We ran DFT-r2SCAN on LaScOSe2 in P4/nmm (on the lattice of LaInOSe2) and found that its electron band mass is 0.52 m_0.

We ran DFT-PBEsol on AlGaCuPt in F-43m (remark: without LO-TO splitting) and found that its top zone-centre optical mode is 260 cm⁻¹.

We ran DFT-PBEsol on ordered Hf0.5Ti0.5O2 in P-42_1m ((001) biaxial strain, ε = +1%) and found that its atomic volume is 11.5 A^3/atom.

When VMg2O3 in Immm is calculated with DFT-PBEsol, the bulk modulus is 175 GPa.

When rutile-type ZrO2 is calculated with GW (G₀W₀@PBEsol), the calculated bandgap energy is 5.26 eV. In experiments on ZrO2 (phase not stated), the band gap is 5.8 eV (indirect).

When BaSrRhH5 in Imm2 (+2.4% uniaxial strain along [100], other dimensions held) is calculated with MS2, the mh* (harmonic average over directions) is 1.822 m_0, the energy relative to the unstrained structure is 1.163 meV/atom and the uniaxial stress σ (positive in tension) is 1.499 GPa.

We ran OFR2 on InPdF6 in P2_1/c (remark: doubtful: it includes the strain energy of another functional's geometry) and found that its configurational energy (P-1 ordering taken as zero) is -56.46 meV/atom.

We ran MS-PBEl on LiCo3C in Pm-3m and found that its DOS near EF (about ±0.2 eV) is 0.310 states/eV per atom, its near-EF spin polarization is -14.31 % and its largest on-site spin moment is 1.612 Bohr magnetons.